{"compound": "BeGa2O4", "space_group": "Pnma", "system": "(100) surface", "method": "r2SCAN meta-GGA", "surface energy γ [J m⁻²]": 1.64}
{"compound": "ordered Hf₀.₅Ti₀.₅TaRe₂", "space_group": "P4/mmm", "method": "r2SCAN meta-GGA", "enthalpy of formation [eV atom⁻¹]": -0.47}
{"compound": "DyZrPb", "space_group": "P4/nmm", "system": "(001) surface", "method": "r2SCAN meta-GGA", "surface energy γ [J m⁻²]": 0.67}
{"compound": "WCo₆Ga", "space_group": "Fm3̄m", "method": "r2SCAN meta-GGA", "modulus of rigidity (G) [GPa]": 83, "Young's modulus [GPa]": 219}
{"compound": "Sr3PtGe2Te3O18", "space_group": "P312", "system": "temperature: 300", "method": "Boltzmann equation in PET-MAD, on a structure that the potential relaxed and DFT didn't", "τ_4ph⁻¹/τ_tot⁻¹ for heat-carrying phonons at T = 300 K (machine-learned potential, Boltzmann equation) [%]": 3.5, "phonon mean free path at 50% cumulative lattice thermal conductivity at 300 K (BTE, machine-learning potential) [nm]": 24.8, "κ_lat (a axis, 300 K, MLIP-BTE) [W m⁻¹ K⁻¹]": 7.23, "MLIP-BTE κ_l ∥ b at 300 K [W m⁻¹ K⁻¹]": 7.23, "lattice thermal conductivity κ_L in the c direction at 300 K from the phonon BTE with a machine learning interatomic potential [W m⁻¹ K⁻¹]": 2.99}
{"compound": "Ra3Ti2SnO9", "space_group": "P-3m1", "method": "HSE06 hybrid DFT", "net magnetic moment μ [μB per atom]": 0.00}
{"compound": "Zr₃C₂O₂", "space_group": "R3̄m", "method": "r2SCAN meta-GGA", "net magnetic moment μ [μB per atom]": 0.00}
{"compound": "KBi₂ (111) surface", "space_group": "Fd3̄m", "method": "r2SCAN meta-GGA", "work function Φ [eV]": 2.64}
{"compound": "InZr₃N₄", "space_group": "R3̄m", "method": "r2SCAN meta-GGA", "average volume per atom [Å^3/atom]": 12.3}
{"compound": "ScZr₂B₂N₂", "space_group": "R3̄m", "method": "r2SCAN meta-GGA", "net magnetic moment μ [μB per atom]": 0.00}
{"compound": "tetragonal cesium azide", "system": "temperature: 600, bands: hse06, carriers: holes, doping: 19", "method": "AMSET without the carriers' screening of phonons (r2SCAN's bands fitted to HSE06's, with spin-orbit coupling)", "hole mobility at 600 K (AMSET) [cm²/(V s)]": 0.0, "hole mobility μ_h at 600 K along the second-highest-mobility axis (AMSET) [cm²/(V s)]": 0.0, "relative contribution of polar optical phonons to hole scattering in the pure crystal at 600 K [%]": 98, "polar optical phonon scattering rate of holes in the pure crystal at 600 K [per ps]": 2853.4, "hole mobility at p = 10¹⁹ cm⁻³ and 600 K (AMSET) [cm²/(V s)]": 0.0, "σ (p = 10¹⁹ cm⁻³, 600 K, AMSET) [S/cm]": 0.00}
{"compound": "MgBeSi2C3", "space_group": "P63/mmc", "method": "r2SCANh", "average volume per atom [Å^3/atom]": 9.6}
{"compound": "SrThAsP", "space_group": "I4₁md", "system": "temperature: 300, grain: 50", "method": "Boltzmann equation in PET-MAD, on a structure that the potential relaxed and DFT didn't", "κ_C/(κ_P + κ_C) at 300 K (phonon BTE, ML potential) [%]": 3.02, "τ_4ph⁻¹/τ_tot⁻¹ for heat-carrying phonons at T = 300 K (machine-learned potential, Boltzmann equation) [%]": 9.5, "phonon mean free path at 50% cumulative lattice thermal conductivity at 300 K (BTE, machine-learning potential) [nm]": 36.5, "κ_lat (a axis, 300 K, MLIP-BTE) [W m⁻¹ K⁻¹]": 7.25, "MLIP-BTE κ_l ∥ b at 300 K [W m⁻¹ K⁻¹]": 7.25, "lattice thermal conductivity κ_L in the c direction at 300 K from the phonon BTE with a machine learning interatomic potential [W m⁻¹ K⁻¹]": 4.12}
{"compound": "CaSi(BO₃)₂", "space_group": "R3̄", "method": "HSE06 hybrid DFT", "calculated E_g [eV]": 7.86}
{"compound": "K₁₁In(PO₄)₄", "space_group": "P1", "method": "HSE06 hybrid DFT", "calculated E_g [eV]": 4.97}
{"compound": "CuBe2", "space_group": "Fd-3m", "system": "spin-orbit: if heavy", "method": "anisotropic Eliashberg theory in r2SCAN", "anisotropic Eliashberg T_c (r2SCAN, with any spin-orbit correction) [K]": 0.0}
{"compound": "Mn₅FeAs₄", "space_group": "P4̄m2", "system": "double counting: fixed, bands: r2scan, kelvin: 600, wavelength: 5000", "method": "r2SCAN+DMFT at 600 K with no U on the anions and a fixed double counting", "PM-phase bandgap E_g in the DMFT calculation of optical spectra [eV]": 0.0, "reflectivity at 5000 nm (DMFT) [%]": 71, "absorption coefficient at a wavelength of 5000 nm from dynamical mean-field theory [per μm]": 14.6, "ratio of DMFT to DFT optical spectral weight up to 0.5 eV [%]": 36, "solar-weighted absorptance of a smooth, flat surface from dynamical mean-field theory [%]": 52, "visible light transmittance of a 10 nm metal film (DMFT) [%]": 34}
{"compound": "TaWC2", "space_group": "P-6m2", "method": "r2SCAN meta-GGA", "remark": "the magnetic order is undecided", "net magnetic moment μ [μB per atom]": 0.10}
{"compound": "Pd₂₅Ge₉", "space_group": "P3̄", "method": "r2SCAN, intrinsic part, bands filled at 300 K", "SHC for spin along the spin-current direction (r2SCAN) [ħ/e S/cm]": 35, "spin Hall conductivity σ_SH from the r2SCAN meta-GGA [ħ/e S/cm]": 394}
{"compound": "MgPdAs (211) surface", "space_group": "F4̄3m", "method": "DFT (PBEsol)", "surface energy γ [J m⁻²]": 1.02}
{"compound": "CaTa₃ON₅", "space_group": "Cmcm", "method": "HSE06 hybrid DFT", "remark": "without LO-TO splitting", "highest Γ-point phonon frequency [cm⁻¹]": 883}
{"compound": "molybdenum oxytrifluoride", "space_group": "Imm2", "method": "r2SCAN+U+rVV10", "average volume per atom [Å^3/atom]": 12.6}
{"compound": "ZnInAlAs₂Se", "space_group": "Cm", "method": "HSE06 hybrid DFT", "average volume per atom [Å^3/atom]": 24.8}
{"compound": "FeCo₂Ni₃", "space_group": "Cmmm", "method": "r2SCAN meta-GGA", "net magnetic moment μ [μB per atom]": 1.46}
{"compound": "BiSb3SiTe3", "space_group": "P-31m", "system": "no spin", "method": "r2SCAN+rVV10", "average volume per atom [Å^3/atom]": 34.0}
{"compound": "CsAcS₂ (0001) surface", "space_group": "R3̄m", "method": "r2SCAN+rVV10", "remark": "may be polar", "surface energy γ [J m⁻²]": 1.13}
{"compound": "V₂CoNi₄", "space_group": "C2/m", "method": "r2SCAN meta-GGA", "remark": "the magnetic order is undecided", "largest local moment [Bohr magnetons]": 1.49, "magnetic polarization J [T]": 0.19, "magnitude of the spin polarization at the Fermi level [%]": 6, "energetic preference for ferromagnetism over the lowest-lying alternative ordering [meV per magnetic atom]": 1}
{"compound": "CuSi₂P₃", "space_group": "Cc", "method": "r2SCAN meta-GGA", "modulus of rigidity (G) [GPa]": 66, "Young's modulus [GPa]": 164}
{"compound": "YAlS₃ (010) surface", "space_group": "Ama2", "method": "r2SCAN+rVV10", "valence band maximum below the vacuum level [eV]": 7.20}
{"compound": "RuIr3BeSi2", "space_group": "Pnma", "method": "r2SCAN meta-GGA", "hardening of the highest Raman-active phonon for 1% linear compression [cm⁻¹]": 24.9}
{"compound": "Li₃Hf₄Ni₄In₃Sn", "space_group": "R3m", "method": "HSE06 hybrid DFT", "net magnetic moment μ [μB per atom]": 0.00}
{"compound": "Cu₅Al₉TiS₂₀ (101̄) surface", "space_group": "C2/m", "method": "r2SCAN meta-GGA", "surface energy γ [J m⁻²]": 0.62}